DFT-r2SCAN gives TiNiPd2 (space group Cmcm) a shear modulus of 92 GPa and a Young's modulus of 239 GPa.
DFT-HSE06 gives cubic Ca3O12Sc2Ti3 (space group Ia-3d) a calculated least direct gap of 5.76 eV.